Computed values

an O vacancy in amorphous In-Ga oxide (In:Ga = 3:1), mean over samples by HISS (remark: a learned potential made the glass; not checked against measurements; some of its traps are shallow in r2SCAN, and may ionise in a larger cell) => thermodynamic (+2/0) level measured downwards from the conduction band minimum, with the site optimized separately for each charge state -0.24 eV
F on O's site in amorphous In-Ga-Zn oxide (In:Ga:Zn = 1:4:1), at an O site originally bonded to Ga at 1.81 Å, Ga at 1.93 Å, Ga at 1.94 Å by DFT-HSE06 (remark: a learned potential made the glass; not checked against measurements; one site in one model; the ion has left its site, so it's more like an interstitial near a neutral vacancy) => (+/−) CTL below the CBM -0.50 eV
interstitial O in amorphous In-Ga-Zn-O with an In:Ga:Zn atomic ratio of 1:3:2, where the defect of charge 0 is a peroxide species, first O coordinated to Ga at 1.87 Å and Zn at 2.06 and 2.44 Å, second to Zn at 1.94 and 1.99 Å by DD-PBE0 (remark: a learned potential made the glass; not checked against measurements, and a related check on crystals missed; one site in one model) => (0/2−) CTL below the CBM 1.56 eV, (0/2−) CTL above the VBM 2.42 eV
P_N in free-standing monolayer h-BN by dielectric-dependent range-separated hybrid r2SCAN (remark: the electrons may not be bound; the conduction band edge is a weakly bound state; such values missed their lab check) => (0/−) CTL below the CBM 0.44 eV
N on O's site in amorphous In-Zn oxide (In:Zn = 2:1), at an O site originally bonded to In at 2.13 Å, In at 2.17 Å, In at 2.18 Å, In at 2.24 Å by DFT-r2SCAN (remark: a learned potential made the glass; not checked against measurements, and a related check on crystals missed; the RPA puts such levels lower in energy; one site in one model; in a larger cell the conduction band may take its electrons) => (+/−) CTL below the CBM -0.03 eV
interstitial H in amorphous In-Ga oxide (In:Ga = 2:1), 180-atom sample no. 3 by HISS (remark: a learned potential made the glass; not checked against measurements) => level depth EC − ε(+1/-1) with each charge at its own most stable site (charge -1 limited to the hydride form) -0.89 eV, thermodynamic (+1/-1) level measured downwards from the conduction band minimum, with the site optimized separately for each charge state -0.46 eV
oxygen vacancy in amorphous In–Ga–Zn–O (In:Ga:Zn = 3:2:1), 174-atom cell, configuration 7 by HSE06 (relaxed in HSE06) (remark: a learned potential made the glass; not checked against measurements; the RPA puts such levels lower in energy) => thermodynamic (+2/0) level measured downwards from the conduction band minimum, with the site optimized separately for each charge state -0.12 eV
V_O–H complex with a single H in a-InGaZnO4 (quenched at 270 K/ps), averaged over sites by DFT-r2SCAN (remark: a learned potential made the glass; not checked against measurements; the RPA puts such levels lower in energy; leaves out sites that trap nothing, so probably too deep for the whole film; some of its traps are shallow in r2SCAN, and may ionise in a larger cell) => (+/−) CTL below the CBM -0.78 eV, trap depth below EC of the (+1/-1) level, after any downhill migration hop in each charge state -0.89 eV
interstitial molecular O2 in amorphous indium zinc oxide (In:Zn = 1:1), averaged over void-adjacent sites by HSE06 (relaxed in HSE06) (remark: a learned potential made the glass; not checked against measurements, and a related check on crystals missed; the sites that gave a value needn't be typical) => (0/−) CTL below the CBM 0.53 eV
oxygen interstitial (O_i) in amorphous In-Zn oxide with In:Zn = 5:1, at a site where it rests at charge 0 as a peroxide ion, with O bonded to Zn at 1.98 Å, Zn at 2.05 Å, In at 2.22 Å, and O bonded to Zn at 2.01 Å, In at 2.42 Å, In at 2.44 Å by HISS (remark: a learned potential made the glass; not checked against measurements, and a related check on crystals missed; a single hole may be bound too weakly; one site in one model) => (0/−) CTL below the CBM 0.21 eV, acceptor ionization energy (0/−) 2.59 eV
oxygen vacancy in amorphous In–Zn–O (In:Zn = 1:5), 150-atom cell, configuration 2 by DFT-HSE06 (remark: a learned potential made the glass; not checked against measurements; the RPA puts such levels lower in energy) => thermodynamic (+2/0) level measured downwards from the conduction band minimum, with the site optimized separately for each charge state -0.60 eV
one Cl atom replacing one O atom in amorphous Ga-Zn oxide (Ga:Zn atomic ratio 1:5), at an O position whose bonds to Zn were 1.90, 1.95, 1.99 and 2.06 Å long before the defect was created by DD-PBE0 (remark: a learned potential made the glass; not checked against measurements; one site in one model; includes a lasting rearrangement of the glass) => (+/−) CTL below the CBM -0.11 eV
F on O's site in amorphous In-Ga-Zn oxide (In:Ga:Zn = 1:2:1), at an O site originally bonded to Ga at 1.84 Å, Ga at 1.87 Å, Zn at 2.33 Å by HISS (remark: a learned potential made the glass; not checked against measurements; one site in one model; includes a lasting rearrangement of the glass) => (+/−) CTL below the CBM -0.47 eV
nitrogen-on-oxygen substitutional defect in In2O3 (amorphous), at an O position whose bonds to In were 2.06, 2.08, 2.19 and 2.24 Å long before the defect was created by HISS (remark: a learned potential made the glass; not checked against measurements, and a related check on crystals missed; one site in one model) => (+/−) CTL below the CBM 0.96 eV, (+/−) CTL above the VBM 2.08 eV
N_O in amorphous In-Ga-Zn-O (In:Ga:Zn = 5:1:3), O site, original bond lengths 1.85 Å (Ga), 1.94 Å (Zn), 1.95 Å (Zn) by DFT-HSE06 (remark: a learned potential made the glass; not checked against measurements, and a related check on crystals missed; a single hole may be bound too weakly; one site in one model) => donor ionization energy (+/0) 0.75 eV, (0/−) CTL below the CBM 0.76 eV, (+/0) CTL above the VBM 1.49 eV, acceptor ionization energy (0/−) 1.48 eV
interstitial O in amorphous In-Ga-Zn-O with an In:Ga:Zn atomic ratio of 2:1:1, peroxide-type site, coordination in charge state 0: O_a (Ga 2.09 Å, In 2.29 Å), O_b (In 2.18 Å, In 2.19 Å) by DD-PBE0 (remark: a learned potential made the glass; not checked against measurements, and a related check on crystals missed; a single hole may be bound too weakly; one site in one model) => (0/−) CTL below the CBM 0.89 eV, (−/2−) CTL below the CBM 1.47 eV, acceptor ionization energy (0/−) 2.32 eV, (−/2−) CTL above the VBM 1.73 eV